First-principles data

At the r2SCAN level, Ca2Au3Al2 (Cmcm) shows an electric field gradient (EFG) Vzz at aluminum nuclei of 1.22 ×10²¹ V/m², an asymmetry parameter of the electric field gradient at Al of 0.40, an abs(CQ) for Al of 4.32 MHz and a highest Al NQR frequency of 1.26 MHz.
At the r2SCAN level, Mg2RhIr2Zn5 (P4/mbm) shows an electric field gradient (EFG) Vzz at magnesium nuclei of -4.14 ×10²¹ V/m², an asymmetry parameter of the electric field gradient at Mg of 0.86, an abs(CQ) for Mg of 19.9 MHz, a highest Mg NQR frequency of 5.39 MHz, an electric field gradient (EFG) Vzz at rhodium nuclei of 4.03 ×10²¹ V/m² and an asymmetry parameter of the electric field gradient at Rh of 0.00.
At the r2SCAN+rVV10 level, C6H4BrNO3 (P21/c) shows an electric field gradient (EFG) Vzz at nitrogen nuclei of -2.45 ×10²¹ V/m², an asymmetry parameter of the electric field gradient at N of 0.47, an abs(CQ) for N of 1.21 MHz, a highest N NQR frequency of 1.05 MHz, an electric field gradient (EFG) Vzz at bromine nuclei of 80.3 ×10²¹ V/m² and an asymmetry parameter of the electric field gradient at Br of 0.12.
According to r2SCAN, URuSb2 (P4/nmm) has an electric field gradient (EFG) Vzz at ruthenium nuclei of -3.43 ×10²¹ V/m², an asymmetry parameter of the electric field gradient at Ru of 0.00, an abs(CQ) for Ru of 38.2 MHz and a highest Ru NQR frequency of 11.5 MHz.